Calculated properties

Formula, Symmetry, System, Theory, Remark, Result
AgCu₅Sn₂, Pm, -, DFT (LDA), doubtful: it includes the strain energy of another functional's geometry, formation energy 0.02 eV per atom
Cd₂ZnS₃, P3m1, -, DFT-PBEsol, -, electron band mass 0.13 m_e
Sc₂InN₃, P3̄m1, (101̄0)-plane biaxial strain: -1%, DFT-PBEsol, -, V/N 11.4 Å³/atom
ordered Ga₀.₅Al₀.₅N, P3m1, +1.2% uniaxial strain parallel to [11̄00], DFT-PBE, -, V/N 11.3 Å³/atom